Calculated properties

1. zinc-blende indium monophosphide, P antisite on the In site, Td configuration in charge state +2: RPBE at r2SCAN's lattice (remark: further local modes may be missing) mean separation of the defect's phosphorus atom from 4 neighbouring phosphorus atoms in a cell of 64 lattice sites sampled at one k-point 2.265 angstrom
2. 3C-gallium monophosphide, P antisite on the Ga site, Td configuration in charge state +2: HSE06 at r2SCAN's lattice (remark: further local modes may be missing) mean separation of the defect's phosphorus atom from 4 neighbouring phosphorus atoms in a cell of 64 lattice sites sampled at one k-point 2.245 angstrom